DFT results

| compound | system | functional | remark | binding energy of the Cu 2p3/2 photoemission line (zero at the Fermi level, calibrated using one measured line) [eV] | Cu 2p3/2 core-level shift with respect to the substrate line [eV] |
|---|---|---|---|---|---|
| bare Cu(111) surface | surface Cu atom (bonded to 9 Cu, and to C of the adsorbate; 0.2 Å above the adsorbate-free surface's top heavy atom; one of 2 alike) beside the adsorbed product of the step Mo(CO)6 → Mo(CO)5* + CO*, at a coverage of 1.14/nm² | RPBE ΔSCF on r2SCAN+rVV10 geometries | its lab check passed, but had no case like this; the product may have lower forms | 932.64 | -0.17 |